Relaxed structures from a DFT study of interstitial H near the interface of pseudomorphic In0.5Ga0.5As on InP(001)

They can include metastable forms and reference structures, such as a clean host or a free molecule. Learned potentials proposed many of the starting structures, and made any amorphous part.

A periodic cell (As56Ga24HIn72P40, charge +1), relaxed in HSE06:
193
Lattice="11.8138 0 0 0 11.8138 0 0 0 35.5036" pbc="T T T"
As 4.377 1.562 0.744
As 10.284 1.562 0.745
As 1.532 4.338 0.744
As 7.439 4.338 0.744
As 4.377 7.469 0.745
As 10.284 7.468 0.743
As 1.533 10.244 0.744
As 7.439 10.244 0.744
Ga 2.954 2.948 2.213
Ga 8.861 2.948 2.215
In 0.001 5.902 2.181
In 5.908 5.902 2.18
Ga 2.955 8.856 2.215
Ga 8.862 8.853 2.212
In 0.002 11.809 2.18
In 5.908 11.809 2.181
As 1.601 1.452 3.665
As 7.507 1.452 3.665
As 4.312 4.44 3.663
As 10.219 4.44 3.666
As 1.6 7.36 3.665
As 7.508 7.359 3.665
As 4.312 10.348 3.666
As 10.221 10.344 3.661
In 0.004 2.945 5.111
In 5.908 2.946 5.11
Ga 2.956 5.898 5.136
Ga 8.862 5.898 5.14
In 0.002 8.853 5.111
In 5.91 8.852 5.11
Ga 2.956 11.807 5.14
Ga 8.865 11.801 5.133
As 4.326 1.471 6.598
As 10.236 1.46 6.59
As 1.591 4.417 6.596
As 7.494 4.416 6.597
As 4.327 7.374 6.593
As 10.233 7.376 6.597
As 1.588 10.325 6.597
As 7.498 10.324 6.594
Ga 8.863 2.929 8.037
Ga 2.959 8.848 8.045
Ga 2.958 2.945 8.054
In 0.006 5.897 8.06
In 5.908 5.894 8.063
Ga 8.862 8.848 8.05
In 0.007 11.805 8.065
In 5.917 11.805 8.058
As 1.6 1.47 9.535
As 7.502 1.471 9.534
As 4.322 4.412 9.536
As 10.231 4.391 9.507
As 1.602 7.375 9.527
As 7.502 7.374 9.529
As 4.328 10.318 9.518
As 10.225 10.323 9.53
Ga 8.86 5.857 10.946
In 0.006 2.945 10.998
In 5.911 2.939 11.005
Ga 2.96 5.895 10.987
In 0.009 8.85 10.983
In 5.907 8.847 10.994
Ga 2.978 11.801 10.971
Ga 8.862 11.801 10.982
As 10.251 7.296 12.405
As 1.61 10.335 12.443
As 4.335 1.446 12.477
As 10.217 1.467 12.472
As 1.595 4.427 12.469
As 7.492 4.435 12.471
As 4.327 7.362 12.47
As 7.495 10.336 12.469
Ga 8.833 8.733 13.794
In 0.072 0.054 13.895
Ga 2.963 2.943 13.909
Ga 8.885 2.982 13.916
Ga 2.96 8.851 13.905
In 0.018 5.892 13.96
In 5.908 5.901 13.965
In 5.898 11.777 13.975
As 10.449 10.041 15.151
As 1.601 1.517 15.429
As 7.461 1.551 15.402
As 4.305 4.404 15.407
As 10.215 4.424 15.421
As 1.626 7.385 15.408
As 7.503 7.411 15.412
As 4.286 10.309 15.421
H 9.449 10.847 15.982
Ga 2.947 0.008 16.868
In 0.013 2.999 16.904
In 5.865 2.991 16.945
Ga 2.972 5.903 16.86
Ga 8.849 5.914 16.863
In 5.89 8.866 16.895
In 0.071 8.779 16.977
Ga 8.558 0.374 17.217
As 4.353 1.39 18.364
As 10.319 1.471 18.43
As 1.541 4.546 18.36
As 7.437 4.54 18.361
As 4.37 7.305 18.353
As 10.252 7.295 18.367
As 1.528 10.448 18.36
As 7.397 10.423 18.402
In 2.943 2.968 19.929
In 2.949 8.871 19.923
In 5.86 0.022 20.014
In 8.844 3.022 19.982
In 5.898 5.925 19.971
In 11.81 5.922 19.974
In 8.874 8.873 19.957
In 0.003 11.8 20.008
P 1.465 1.513 21.423
P 7.368 1.515 21.423
P 4.431 4.423 21.414
P 10.349 4.447 21.447
P 1.468 7.419 21.415
P 7.369 7.42 21.419
P 4.412 10.319 21.437
P 10.335 10.329 21.443
In 2.94 0.015 22.898
In 8.846 0.02 22.899
In 5.895 2.971 22.926
In 11.81 2.964 22.932
In 2.949 5.918 22.882
In 8.85 5.935 22.901
In 0.004 8.864 22.932
In 5.9 8.87 22.929
P 4.42 1.482 24.369
P 10.326 1.482 24.372
P 1.48 4.45 24.368
P 7.382 4.45 24.368
P 4.418 7.384 24.367
P 10.329 7.393 24.377
P 1.475 10.354 24.375
P 7.381 10.355 24.37
In 2.949 2.965 25.85
In 8.853 2.966 25.85
In 2.95 8.868 25.85
In 5.899 0.011 25.85
In 11.806 0.009 25.853
In 5.9 5.917 25.85
In 11.81 5.915 25.85
In 8.855 8.875 25.853
P 1.472 1.485 27.311
P 7.378 1.485 27.311
P 4.428 4.438 27.313
P 10.335 4.438 27.312
P 1.472 7.391 27.312
P 7.378 7.392 27.311
P 4.428 10.345 27.312
P 10.334 10.347 27.316
In 2.949 0.007 28.789
In 8.855 0.009 28.791
In 5.903 2.96 28.789
In 11.81 2.96 28.788
In 2.949 5.913 28.79
In 8.856 5.914 28.789
In 5.903 8.867 28.788
In 11.81 8.866 28.789
P 4.423 1.488 30.253
P 10.33 1.489 30.254
P 1.48 4.427 30.253
P 7.387 4.427 30.253
P 4.423 7.395 30.253
P 10.33 7.395 30.253
P 1.48 10.334 30.253
P 7.386 10.334 30.254
In 5.904 0.003 31.709
In 11.811 0.003 31.709
In 2.951 2.956 31.746
In 8.858 2.957 31.746
In 5.904 5.91 31.709
In 11.811 5.91 31.709
In 2.951 8.863 31.746
In 8.858 8.863 31.746
P 1.47 1.456 33.197
P 7.377 1.456 33.197
P 4.435 4.452 33.197
P 10.342 4.452 33.197
P 1.471 7.363 33.197
P 7.377 7.363 33.197
P 4.435 10.359 33.197
P 10.342 10.359 33.197
In 5.906 2.953 34.646
In 11.813 2.953 34.646
In -0.001 8.86 34.645
In 5.906 8.86 34.645
In 2.952 -0.001 34.694
In 8.859 -0.001 34.695
In 2.952 5.906 34.695
In 8.859 5.906 34.694

A periodic cell (As56Ga24HIn72P40, charge +1), relaxed in HSE06:
193
Lattice="11.8138 0 0 0 11.8138 0 0 0 35.5036" pbc="T T T"
As 4.372 1.566 0.745
As 10.28 1.566 0.746
As 1.527 4.342 0.745
As 7.434 4.342 0.745
As 4.373 7.473 0.745
As 10.279 7.473 0.745
As 1.528 10.249 0.745
As 7.434 10.249 0.744
In 5.902 0 2.182
In 11.81 0 2.183
Ga 2.949 2.954 2.215
Ga 8.856 2.953 2.216
In 5.902 5.907 2.182
In 11.809 5.906 2.181
Ga 2.949 8.861 2.216
Ga 8.854 8.86 2.215
As 1.593 1.461 3.667
As 7.498 1.46 3.667
As 4.304 4.448 3.667
As 10.211 4.448 3.667
As 1.592 7.366 3.666
As 7.499 7.367 3.668
As 4.304 10.355 3.667
As 10.209 10.354 3.666
Ga 2.948 0.001 5.141
Ga 8.854 0 5.14
In 5.899 2.953 5.113
In 11.808 2.953 5.114
Ga 2.947 5.906 5.14
Ga 8.854 5.906 5.141
In 5.9 8.86 5.114
In 11.804 8.858 5.11
As 4.316 1.48 6.602
As 10.222 1.479 6.598
As 1.578 4.428 6.6
As 7.483 4.428 6.599
As 4.314 7.386 6.599
As 10.224 7.383 6.601
As 1.572 10.336 6.593
As 7.485 10.335 6.599
Ga 2.937 8.86 8.044
In 5.902 0.001 8.066
In 11.807 0.002 8.065
Ga 2.946 2.954 8.056
Ga 8.852 2.953 8.051
In 5.897 5.904 8.065
In 11.807 5.903 8.069
Ga 8.852 8.858 8.05
As 1.58 1.485 9.535
As 7.492 1.486 9.535
As 4.306 4.426 9.537
As 10.215 4.419 9.534
As 1.584 7.388 9.535
As 7.49 7.387 9.53
As 4.294 10.335 9.518
As 10.215 10.331 9.53
Ga 2.949 0.006 10.981
Ga 8.856 -0.001 10.978
In 5.899 2.955 11.003
In 11.802 2.95 11.009
Ga 2.942 5.906 10.99
Ga 8.848 5.899 10.979
In 5.873 8.852 10.972
In 11.802 8.859 10.995
As 7.439 10.363 12.43
As 10.225 1.447 12.485
As 4.308 1.469 12.469
As 1.571 4.448 12.476
As 7.489 4.44 12.47
As 4.321 7.362 12.471
As 10.215 7.369 12.461
As 1.593 10.334 12.462
Ga 8.755 8.822 13.825
In 0.072 0.029 13.948
Ga 2.947 2.96 13.908
Ga 8.855 2.954 13.908
Ga 2.985 8.879 13.903
In 5.892 0.013 13.962
In 5.906 5.9 13.965
In 11.779 5.893 13.963
As 10 10.472 15.243
As 1.612 1.52 15.438
As 7.462 1.546 15.408
As 4.317 4.39 15.409
As 10.217 4.383 15.418
As 1.65 7.36 15.369
As 7.493 7.41 15.418
As 4.325 10.307 15.418
H 10.611 9.479 16.226
Ga 2.999 0.018 16.84
Ga 8.866 5.894 16.83
Ga 8.766 0.083 16.894
In 0.002 2.957 16.938
In 5.9 2.981 16.942
Ga 2.987 5.871 16.858
In 5.904 8.855 16.932
In 0.384 8.565 17.255
As 4.379 1.39 18.364
As 10.272 1.384 18.353
As 1.543 4.527 18.358
As 7.46 4.543 18.356
As 4.365 7.286 18.356
As 10.261 7.26 18.383
As 7.439 10.427 18.359
As 1.612 10.497 18.415
In 2.956 2.956 19.927
In 8.862 2.96 19.923
In 8.869 8.884 19.938
In 5.914 0.007 19.975
In 11.788 0.012 19.993
In 0.008 5.876 20.004
In 5.912 5.913 19.97
In 3.005 8.862 19.972
P 1.472 1.501 21.415
P 7.385 1.504 21.415
P 4.443 4.412 21.411
P 10.34 4.397 21.432
P 1.478 7.407 21.417
P 7.387 7.411 21.41
P 4.464 10.329 21.442
P 10.348 10.316 21.434
In 2.953 0.006 22.889
In 8.86 0.01 22.89
In 0.008 2.949 22.93
In 5.91 2.957 22.917
In 2.963 5.906 22.884
In 8.862 5.912 22.886
In 0.011 8.856 22.93
In 5.927 8.859 22.933
P 4.429 1.475 24.363
P 10.336 1.47 24.37
P 1.489 4.44 24.365
P 7.391 4.44 24.363
P 4.432 7.377 24.364
P 10.336 7.377 24.366
P 1.487 10.346 24.367
P 7.399 10.349 24.373
In 0.003 0 25.85
In 5.908 0.004 25.846
In 2.958 2.956 25.846
In 8.862 2.957 25.846
In 0.004 5.907 25.846
In 5.91 5.907 25.847
In 2.96 8.861 25.845
In 8.868 8.862 25.85
P 1.479 1.479 27.308
P 7.384 1.48 27.308
P 4.434 4.432 27.31
P 10.341 4.432 27.309
P 1.479 7.385 27.307
P 7.385 7.385 27.308
P 4.434 10.339 27.309
P 10.343 10.338 27.313
In 2.955 0.001 28.787
In 8.861 0.002 28.787
In 0.002 2.954 28.786
In 5.909 2.955 28.787
In 2.955 5.908 28.787
In 8.862 5.908 28.787
In 0.004 8.86 28.788
In 5.909 8.861 28.786
P 4.426 1.485 30.252
P 10.333 1.486 30.252
P 1.482 4.425 30.251
P 7.39 4.425 30.252
P 4.426 7.393 30.251
P 10.333 7.392 30.252
P 1.483 10.332 30.252
P 7.389 10.332 30.252
In 0 0 31.707
In 5.907 0.001 31.708
In 2.953 2.954 31.745
In 8.86 2.954 31.745
In 0 5.907 31.708
In 5.907 5.908 31.707
In 2.954 8.861 31.745
In 8.86 8.861 31.745
P 1.47 1.456 33.196
P 7.377 1.456 33.196
P 4.435 4.453 33.196
P 10.341 4.452 33.197
P 1.47 7.363 33.196
P 7.377 7.363 33.196
P 4.435 10.36 33.197
P 10.342 10.36 33.196
In 5.904 2.954 34.646
In 11.811 2.953 34.646
In 5.904 8.86 34.645
In 11.811 8.861 34.646
In 2.951 0 34.694
In 8.858 0 34.694
In 2.951 5.907 34.694
In 8.858 5.907 34.694

A periodic cell (As56Ga24HIn72P40, net moment 1 μB), relaxed in HSE06:
193
Lattice="11.8138 0 0 0 11.8138 0 0 0 35.5036" pbc="T T T"
As 4.378 1.559 0.742
As 10.286 1.56 0.744
As 1.533 4.336 0.743
As 7.441 4.336 0.743
As 4.379 7.467 0.744
As 10.286 7.464 0.741
As 1.535 10.242 0.742
As 7.44 10.242 0.744
Ga 2.956 2.945 2.215
Ga 8.863 2.946 2.217
In 0.002 5.899 2.184
In 5.911 5.9 2.183
Ga 8.864 8.849 2.213
Ga 2.957 8.854 2.217
In 0.006 11.807 2.182
In 5.909 11.807 2.184
As 1.605 1.449 3.665
As 7.51 1.449 3.664
As 4.316 4.435 3.66
As 10.222 4.436 3.667
As 1.602 7.357 3.663
As 7.512 7.356 3.665
As 4.315 10.344 3.667
As 10.227 10.337 3.657
In 0.006 2.94 5.117
In 5.911 2.942 5.115
Ga 2.96 5.893 5.136
Ga 8.866 5.893 5.146
In 0.007 8.848 5.119
In 5.914 8.848 5.117
Ga 2.96 11.803 5.146
Ga 8.872 11.794 5.129
As 10.24 1.447 6.585
As 4.332 1.466 6.599
As 1.596 4.415 6.592
As 7.497 4.411 6.598
As 4.33 7.366 6.59
As 10.239 7.369 6.6
As 1.594 10.321 6.6
As 7.511 10.32 6.588
Ga 8.868 2.915 8.037
Ga 2.961 2.942 8.058
In 0.013 5.888 8.07
In 5.91 5.891 8.071
Ga 2.967 8.84 8.051
Ga 8.87 8.844 8.058
In 0.01 11.797 8.077
In 5.933 11.802 8.058
As 1.605 1.469 9.533
As 7.508 1.468 9.539
As 4.325 4.406 9.537
As 10.24 4.368 9.497
As 1.607 7.371 9.529
As 7.506 7.371 9.526
As 4.353 10.307 9.504
As 10.231 10.315 9.539
Ga 8.868 5.838 10.932
In 0.005 2.929 11.017
In 5.913 2.936 11.02
Ga 2.964 5.89 10.996
In 0.015 8.841 11.006
In 5.923 8.846 11.01
Ga 3.004 11.796 10.952
Ga 8.869 11.796 10.999
As 10.246 7.269 12.386
As 1.65 10.335 12.412
As 4.333 1.438 12.476
As 10.222 1.453 12.491
As 1.592 4.424 12.472
As 7.498 4.436 12.467
As 4.338 7.355 12.47
As 7.503 10.335 12.484
Ga 8.865 8.727 13.797
In 0.094 0.007 13.884
Ga 2.959 2.936 13.916
Ga 8.858 2.967 13.934
Ga 2.973 8.853 13.908
In 0.012 5.893 13.971
In 5.917 5.896 13.978
In 5.918 11.805 13.996
As 10.544 9.952 15.078
As 1.588 1.508 15.427
As 7.445 1.577 15.43
As 4.304 4.398 15.41
As 10.215 4.412 15.425
As 1.645 7.372 15.401
As 7.508 7.419 15.414
As 4.303 10.309 15.424
H 9.572 10.971 16.033
Ga 2.948 0.005 16.863
In 5.867 2.991 16.946
In 11.805 2.971 16.933
Ga 2.977 5.896 16.851
Ga 8.851 5.914 16.862
In 5.911 8.881 16.927
In 0.084 8.765 16.95
Ga 8.693 0.221 17.06
As 4.345 1.395 18.367
As 10.266 1.481 18.445
As 1.533 4.548 18.353
As 7.429 4.55 18.366
As 4.361 7.309 18.35
As 10.25 7.306 18.363
As 1.514 10.452 18.354
As 7.38 10.46 18.423
In 2.931 2.972 19.921
In 2.939 8.881 19.913
In 8.845 8.891 19.933
In 5.846 0.019 20.015
In 11.793 0.016 19.98
In 8.839 3.03 19.981
In 5.891 5.936 19.968
In 11.799 5.925 19.964
P 1.455 1.516 21.424
P 7.354 1.523 21.427
P 4.423 4.427 21.413
P 1.459 7.423 21.411
P 7.364 7.428 21.424
P 4.389 10.326 21.45
P 10.329 10.334 21.43
P 10.337 4.463 21.458
In 2.922 0.021 22.898
In 8.84 0.024 22.88
In 5.887 2.977 22.921
In 11.801 2.972 22.921
In 2.94 5.924 22.872
In 8.843 5.948 22.902
In 5.889 8.877 22.919
In 11.805 8.874 22.916
P 4.409 1.488 24.372
P 10.318 1.486 24.369
P 1.474 4.455 24.368
P 7.374 4.457 24.372
P 4.41 7.388 24.368
P 10.324 7.405 24.382
P 1.46 10.357 24.38
P 7.374 10.361 24.368
In 5.893 0.016 25.842
In 11.794 0.015 25.848
In 2.941 2.971 25.845
In 8.846 2.97 25.841
In 5.892 5.922 25.845
In 11.804 5.921 25.843
In 2.941 8.873 25.842
In 8.847 8.884 25.848
P 1.465 1.488 27.311
P 7.372 1.489 27.311
P 4.422 4.442 27.315
P 10.329 4.442 27.31
P 1.467 7.394 27.314
P 7.372 7.396 27.311
P 4.422 10.348 27.31
P 10.326 10.352 27.32
In 2.944 0.01 28.783
In 8.848 0.014 28.789
In 5.898 2.963 28.784
In 11.804 2.964 28.784
In 2.944 5.917 28.787
In 8.851 5.918 28.783
In 5.897 8.871 28.784
In 11.805 8.87 28.785
P 4.419 1.489 30.253
P 10.326 1.492 30.255
P 1.476 4.429 30.254
P 7.384 4.43 30.252
P 4.42 7.397 30.254
P 10.326 7.396 30.253
P 1.476 10.336 30.253
P 7.382 10.336 30.255
In 5.9 0.005 31.707
In 11.808 0.005 31.706
In 2.948 2.958 31.744
In 8.854 2.959 31.744
In 5.902 5.911 31.706
In 11.808 5.911 31.707
In 2.948 8.865 31.744
In 8.855 8.865 31.744
P 1.469 1.456 33.196
P 7.376 1.456 33.196
P 4.434 4.452 33.196
P 10.341 4.452 33.196
P 1.469 7.363 33.196
P 7.376 7.363 33.196
P 4.434 10.359 33.196
P 10.341 10.359 33.196
In 5.905 2.953 34.646
In 11.812 2.953 34.646
In 5.905 8.86 34.646
In 11.812 8.859 34.645
In 2.952 -0.001 34.693
In 8.858 -0.001 34.695
In 2.951 5.906 34.695
In 8.858 5.905 34.693

A periodic cell (As56Ga24HIn72P40, charge -1), relaxed in HSE06:
193
Lattice="11.8138 0 0 0 11.8138 0 0 0 35.5036" pbc="T T T"
As 4.377 1.565 0.746
As 10.285 1.565 0.748
As 1.532 4.342 0.747
As 7.439 4.343 0.747
As 4.378 7.472 0.748
As 10.285 7.471 0.746
As 1.533 10.249 0.747
As 7.439 10.249 0.747
In 0.002 0 2.193
In 5.908 0 2.192
Ga 2.955 2.953 2.224
Ga 8.862 2.954 2.224
In 0.001 5.907 2.193
In 5.909 5.907 2.194
Ga 2.955 8.861 2.224
Ga 8.862 8.86 2.224
As 1.599 1.462 3.674
As 7.504 1.462 3.671
As 4.311 4.446 3.672
As 10.218 4.446 3.674
As 1.599 7.369 3.672
As 7.507 7.369 3.674
As 4.311 10.353 3.674
As 10.218 10.351 3.671
In 0.001 2.953 5.134
In 5.907 2.953 5.133
In 0.002 8.86 5.133
In 5.909 8.861 5.134
Ga 2.956 0.001 5.158
Ga 8.86 -0.001 5.151
Ga 2.955 5.907 5.154
Ga 8.862 5.907 5.158
As 4.324 1.478 6.611
As 10.227 1.473 6.604
As 1.587 4.433 6.607
As 7.492 4.43 6.608
As 4.323 7.382 6.607
As 10.232 7.384 6.61
As 1.587 10.337 6.608
As 7.493 10.341 6.607
In 5.911 0.002 8.095
Ga 8.859 2.949 8.072
Ga 2.954 2.958 8.077
In 0.005 5.908 8.095
In 5.906 5.906 8.093
Ga 2.957 8.86 8.076
Ga 8.862 8.864 8.074
In 11.812 11.812 8.088
As 1.585 1.488 9.538
As 10.226 4.413 9.536
As 1.596 7.393 9.549
As 7.497 7.397 9.538
As 4.318 10.329 9.543
As 10.227 10.328 9.546
As 7.497 1.49 9.551
As 4.317 4.423 9.551
Ga 2.949 0.004 10.998
In 5.895 2.946 11.047
In 0.001 2.954 11.037
Ga 2.959 5.911 11.021
Ga 8.861 5.901 10.987
In 5.914 8.868 11.035
In 11.812 8.854 11.038
Ga 8.86 11.812 11.01
As 4.302 1.449 12.482
As 10.226 1.467 12.489
As 1.587 4.449 12.491
As 7.488 4.465 12.467
As 10.23 7.335 12.464
As 4.326 7.376 12.493
As 1.59 10.357 12.473
As 7.503 10.356 12.479
Ga 2.949 2.947 13.937
Ga 8.873 3.001 13.919
Ga 8.885 8.843 13.917
Ga 2.951 8.871 13.941
In 0.029 0.025 13.984
In 5.918 0 14.002
In 0 5.904 14.001
In 5.915 5.915 14.003
As 7.466 1.608 15.367
As 4.308 4.402 15.427
As 10.241 4.392 15.447
As 1.603 7.41 15.431
As 7.513 7.416 15.434
As 10.31 10.241 15.361
As 4.296 10.313 15.431
As 1.582 1.535 15.454
H 7.35 10.447 15.494
Ga 8.387 11.361 16.389
Ga 2.94 5.889 16.865
Ga 8.859 5.899 16.854
In 5.919 8.881 16.948
Ga 2.938 11.812 16.855
In 11.728 2.87 17.025
In 5.912 2.986 16.951
In 0.034 8.858 16.96
As 10.11 1.224 18.241
As 4.373 1.381 18.349
As 1.517 4.5 18.342
As 4.356 7.276 18.346
As 7.475 4.526 18.381
As 10.277 7.287 18.358
As 1.536 10.461 18.384
As 7.432 10.397 18.455
In 11.749 0.087 19.905
In 8.94 2.894 19.861
In 2.951 2.954 19.904
In 5.91 5.91 19.949
In 2.956 8.862 19.903
In 5.903 0.021 19.985
In 0.006 5.898 19.953
In 8.889 8.849 19.954
P 1.469 1.496 21.405
P 7.394 1.52 21.413
P 4.44 4.408 21.407
P 10.343 4.403 21.407
P 1.473 7.405 21.409
P 7.379 7.394 21.426
P 4.431 10.316 21.42
P 10.372 10.332 21.417
In 2.944 0 22.86
In 8.861 -0.001 22.853
In 0.007 2.958 22.892
In 5.914 2.956 22.897
In 2.957 5.906 22.856
In 8.864 5.892 22.864
In 0.008 8.865 22.9
In 5.91 8.862 22.902
P 4.425 1.47 24.354
P 10.336 1.471 24.355
P 1.487 4.439 24.359
P 7.39 4.434 24.368
P 4.427 7.375 24.359
P 10.335 7.375 24.355
P 1.486 10.344 24.368
P 7.393 10.346 24.36
In -0.001 0.003 25.826
In 5.908 0.002 25.823
In 8.866 2.949 25.826
In 2.957 2.953 25.824
In 0.003 5.908 25.825
In 5.909 5.908 25.829
In 2.959 8.859 25.829
In 8.865 8.859 25.823
P 1.478 1.477 27.304
P 7.385 1.475 27.305
P 4.434 4.43 27.305
P 10.342 4.43 27.304
P 1.478 7.383 27.306
P 7.386 7.385 27.305
P 4.436 10.338 27.305
P 10.34 10.337 27.304
In 2.956 0 28.773
In 0.003 2.954 28.773
In 5.91 2.953 28.772
In 2.955 5.906 28.774
In 8.863 5.907 28.773
In 0.002 8.861 28.772
In 5.911 8.861 28.774
In 8.862 11.812 28.774
P 4.428 1.484 30.249
P 10.334 1.484 30.248
P 7.391 4.423 30.249
P 4.428 7.391 30.249
P 10.335 7.391 30.249
P 1.484 10.33 30.249
P 1.484 4.423 30.25
P 7.391 10.33 30.251
In 0.002 0 31.701
In 5.909 0 31.703
In 2.956 2.953 31.739
In 8.863 2.953 31.738
In 0.002 5.907 31.702
In 5.909 5.907 31.702
In 2.956 8.86 31.738
In 8.863 8.86 31.74
P 1.473 1.455 33.196
P 7.38 1.456 33.196
P 4.438 4.452 33.196
P 10.345 4.451 33.196
P 1.473 7.362 33.196
P 7.38 7.362 33.196
P 4.438 10.358 33.196
P 10.345 10.358 33.196
In 0.002 2.953 34.648
In 5.909 2.954 34.648
In 0.002 8.86 34.648
In 5.909 8.86 34.648
In 2.955 0 34.695
In 8.863 0 34.696
In 2.956 5.907 34.696
In 8.862 5.907 34.695
